DFT-r2SCAN predicts that andalusite (Al2SiO5) has a nearest-neighbour bond length d(Si–O) of 1.62 Å and a nearest-neighbour bond length d(Al–O) of 1.82 Å.